Calculated properties

Calculations on Bi2Sb2Se3Te3 in Cm (-3% [010] uniaxial strain, lateral dimensions fixed) with PBE+D3(BJ) yield a strain energy per atom of 7.365 meV/atom and a uniaxial tensile stress (negative in compression) of -2.698 GPa.
With EAM (force field), we obtain for MoCo2 in Fd-3m (uniaxial strain ∥ [001]: +0.75%) a strain energy per atom of 0.332 meV/atom and a uniaxial tensile stress (negative in compression) of 1.093 GPa.